Computed values

Nb3HfCN3 [Pm-3m, cubic] was studied in r2SCAN+rVV10, where its mean density of states in a window of roughly ±0.2 eV centred on EF equals 0.459 states/eV per atom.